With rVV10, we obtain for C2H6N10S2 (P-1) (remark: without LO-TO splitting) a highest zone-center phonon of 2914 cm-1.
With MACE-MPA-0 (machine-learned potential), we obtain for Ca4Ni4Al (C2/m) (remark: without LO-TO splitting) a highest zone-center phonon of 295 cm-1.
Calculations on Co2PtPd (P4/nmm) with PBEsol (remark: without LO-TO splitting) yield a highest zone-center phonon of 279 cm-1.
Calculations on Sr2Ru4CuSb3 (P-4m2) with SevenNet-l3i5 (machine-learned potential) (remark: without LO-TO splitting) yield a highest zone-center phonon of 221 cm-1.